With CCSD(T)//ωB97X-D3(BJ), we obtain for the SnI + H channel of gas-phase SnHI dissociation (remark: not checked against measurements) an energy required to break the bond at T = 0 K of 2.47 eV.
With r2SCAN-D4//ωB97X-D3(BJ), we obtain for the gas-phase dissociation Sn(OMe)3 → Sn(OMe)2 + OCH3 (remark: not checked against measurements) an energy required to break the bond at T = 0 K of 1.23 eV.
With B2GP-PLYP-D3(BJ)//ωB97X-D3(BJ), we obtain for the ScCl + Cl channel of gas-phase ScCl2 dissociation (remark: not checked against measurements; a ground state's spin is unsure) an energy required to break the bond at T = 0 K of 4.96 eV.
Calculations on bond scission in a free CuF(OH) molecule to form CuF and OH with B2GP-PLYP-D3(BJ)//ωB97X-D3(BJ) (remark: not checked against measurements; the double hybrid and the other functionals disagree) yield an energy required to break the bond at T = 0 K of 2.20 eV.
Calculations on bond scission in a free MgCl(NCO) molecule to form MgCl and NCO with r2SCAN-D4//ωB97X-D3(BJ) (remark: not checked against measurements) yield an energy required to break the bond at T = 0 K of 4.55 eV.
Calculations on the gas-phase dissociation SiMe2Br2 → SiMe2Br + Br with r2SCAN-D4//ωB97X-D3(BJ) (remark: not checked against measurements) yield an energy required to break the bond at T = 0 K of 4.07 eV.
With ωB97M-V//ωB97X-D3(BJ), we obtain for the gas-phase dissociation InH(NMe2)2 → InH(NMe2) + NMe2 (remark: not checked against measurements) an energy required to break the bond at T = 0 K of 2.50 eV.
Calculations on the BClBr + Cl channel of gas-phase BCl2Br dissociation with B2GP-PLYP-D3(BJ)//ωB97X-D3(BJ) (remark: not checked against measurements) yield an energy required to break the bond at T = 0 K of 4.98 eV.
Calculations on the V(O)H2 + H channel of gas-phase V(O)H3 dissociation with r2SCAN-D4//ωB97X-D3(BJ) (remark: not checked against measurements) yield an energy required to break the bond at T = 0 K of 2.26 eV.
Calculations on the WCl3(NH2) + Cl channel of gas-phase WCl4(NH2) dissociation with B2GP-PLYP-D3(BJ)//ωB97X-D3(BJ) (remark: not checked against measurements) yield an energy required to break the bond at T = 0 K of 3.47 eV.
With ωB97M-V//ωB97X-D3(BJ), we obtain for the RuF3 + O channel of gas-phase RuOF3 dissociation (remark: not checked against measurements) an energy required to break the bond at T = 0 K of 3.73 eV.
Calculations on the gas-phase dissociation Al(iBu) → Al + iBu with CCSD(T)//ωB97X-D3(BJ) (remark: not checked against measurements) yield an energy required to break the bond at T = 0 K of 2.82 eV.
Calculations on the gas-phase dissociation PhNMe2 → Ph + NMe2 (parent molecule: N,N-dimethylaniline) with B2GP-PLYP-D3(BJ)//ωB97X-D3(BJ) (remark: not checked against measurements) yield an energy required to break the bond at T = 0 K of 3.99 eV.
With r2SCAN-D4//ωB97X-D3(BJ), we obtain for the gas-phase dissociation Fe(OH)(Me-amd) → Fe(Me-amd) + OH (Me-amd: N,N'-dimethylacetamidinato) (remark: not checked against measurements; a ground state's spin is unsure) an energy required to break the bond at T = 0 K of 4.66 eV.
With CCSD(T)//ωB97X-D3(BJ), we obtain for the gas-phase dissociation MoMeCl → MoCl + CH3 (remark: not checked against measurements) an energy required to break the bond at T = 0 K of 2.31 eV.
Calculations on the AlCl2(CO) + Cl channel of gas-phase AlCl3(CO) dissociation with ωB97M-V//ωB97X-D3(BJ) (remark: not checked against measurements) yield an energy required to break the bond at T = 0 K of 5.10 eV.
With CCSD(T)//ωB97X-D3(BJ), we obtain for the SnCl2(OH) + Cl channel of gas-phase SnCl3(OH) dissociation (remark: not checked against measurements) an energy required to break the bond at T = 0 K of 3.65 eV.
With ωB97M-V//ωB97X-D3(BJ), we obtain for the gas-phase dissociation n-Si4H10 → SiH3SiH2SiH2SiH2 + H (parent molecule: tetrasilane) (remark: not checked against measurements) an energy required to break the bond at T = 0 K of 3.77 eV.
With B2GP-PLYP-D3(BJ)//ωB97X-D3(BJ), we obtain for the CoF2 + O channel of gas-phase CoOF2 dissociation (remark: not checked against measurements) an energy required to break the bond at T = 0 K of 2.42 eV.
With CCSD(T)//ωB97X-D3(BJ), we obtain for the gas-phase dissociation FeMe → Fe + CH3 (remark: not checked against measurements; spin-contaminated) an energy required to break the bond at T = 0 K of 1.69 eV.
With B2GP-PLYP-D3(BJ)//ωB97X-D3(BJ), we obtain for the gas-phase dissociation Ni(CO)2(PH3) → Ni(CO)2 + PH3 (remark: not checked against measurements) an energy required to break the bond at T = 0 K of 1.47 eV.
With B2GP-PLYP-D3(BJ)//ωB97X-D3(BJ), we obtain for the gas-phase dissociation SiF2(OMe) → SiF2 + OCH3 (remark: not checked against measurements) an energy required to break the bond at T = 0 K of 2.92 eV.
With B2GP-PLYP-D3(BJ)//ωB97X-D3(BJ), we obtain for the gas-phase dissociation Te(iPr)Cl → TeCl + iPr (remark: not checked against measurements) an energy required to break the bond at T = 0 K of 2.10 eV.
With r2SCAN-D4//ωB97X-D3(BJ), we obtain for the gas-phase dissociation TiH2F2 → TiH2F + F (remark: not checked against measurements) an energy required to break the bond at T = 0 K of 6.35 eV.
Calculations on the gas-phase dissociation SnMe3Et → SnMe3 + C2H5 with PBE0-D3(BJ)//ωB97X-D3(BJ) (remark: not checked against measurements) yield an energy required to break the bond at T = 0 K of 2.68 eV.
With CCSD(T)//ωB97X-D3(BJ), we obtain for bond scission in a free GaF2(OH) molecule to form GaF2 and OH (remark: not checked against measurements) an energy required to break the bond at T = 0 K of 4.36 eV.
Calculations on the HfF3 + F channel of gas-phase HfF4 dissociation with CCSD(T)//ωB97X-D3(BJ) (remark: not checked against measurements) yield an energy required to break the bond at T = 0 K of 6.95 eV.
With ωB97M-V//ωB97X-D3(BJ), we obtain for the gas-phase dissociation ZnHF → ZnF + H (remark: not checked against measurements) an energy required to break the bond at T = 0 K of 3.49 eV.
With ωB97M-V//ωB97X-D3(BJ), we obtain for the gas-phase dissociation InCl(NEtMe) → InCl + NEtMe (remark: not checked against measurements) an energy required to break the bond at T = 0 K of 0.50 eV.
With CCSD(T)//ωB97X-D3(BJ), we obtain for the gas-phase fragmentation of Si(NH2) into atomic silicon and NH2 (remark: not checked against measurements) an energy required to break the bond at T = 0 K of 4.34 eV.
Calculations on the gas-phase dissociation TeF2 → TeF + F with CCSD(T)//ωB97X-D3(BJ) (remark: not checked against measurements) yield an energy required to break the bond at T = 0 K of 3.70 eV.
Calculations on the gas-phase dissociation MoO2H2 → Mo(O)H2 + O with PBE0-D3(BJ)//ωB97X-D3(BJ) (remark: not checked against measurements) yield an energy required to break the bond at T = 0 K of 6.29 eV.